Simulation summary

Calculations on an O atom (bonded to 2 In, 1 Ga and 1 Zn; 2.68 Å from the defect) at an O vacancy holding one H (charge -1; as H on metal; the missing O was bonded to 2 In, 1 Ga and 1 Zn; nearest metals Zn at 1.8 Å, Ga at 1.9 Å, In at 2.0 Å, In at 2.6 Å and In at 3.8 Å) in amorphous InGaZnO4 of low density (5.24 g/cm³) with r²SCAN (remark: such values missed their lab check; a learned potential made the glass; it may ionize in a larger cell; metals trap two of the electrons, and in HSE06 such forms are almost never as stable as charge +1) yield a ¹⁷O quadrupole coupling C_Q (eQV_zz/h) of 3.00 MHz and an asymmetry ηQ of the quadrupole coupling tensor of 0.38.
With r2SCAN+rVV10//rev-vdW-DF2, we obtain for the dissociation of adsorbed AlH2F into adsorbed AlHF and H on the Al/Ir-terminated IrAl(110) surface (remark: this method puts whole depositions too far uphill; a bond is so stretched that an adsorbate may be little more than its pieces) a surface reaction energy ΔE, each adsorbate in its own cell of -0.21 eV.
With ωB97X-D3(BJ), we obtain for gaseous InMe2Et⁻ (doublet, anion of: ethyldimethylindium) a zero-point vibrational energy of 3.609 eV.
Calculations on Ni3Sn-type AlLa3 (P63/mmc) (r2SCAN structure) with HSE yield a vF (Fermi-surface average) of 4.41 ×10⁵ m/s.